Q: What does BLYP+D3 give for Pb2SnCs3I9 (P-3m1, trigonal) (remark: doubtful: the cell and its end members may not have kept one structure)?
A: The CsSnI3–CsPbI3 mixing energy (Pm-3m endmembers as reference) is 0.242 meV atom⁻¹.